When NaSr3Be3(BO3)3F4 in R3m is calculated with DFT-r2SCAN, the E(VB) − E(VB−1) is 0.37 eV. We ran DFT-r2SCAN on CuAgPO4 in I-4, tetragonal and found that its effective hole mass parallel to the ab plane is 4.5 m0 and its hole eff. mass (c direction) is 11 m0.